First-principles data

r²SCAN run on rhombohedral sodium hexachlorostannate in R3, No. 146 finished: electron effective mass in the lightest direction = 1.02 m_e, heaviest principal electron mass = 1.58 m_e, conduction-band density of states effective mass = 1.21 m_e, CB to CB+1 separation ΔE at the CBM k-point = 3.44 eV, minimum CB to CB+1 separation ΔE_min around the CBM = 3.39 eV, lowest hole effective mass in any crystal direction = 15.28 m_e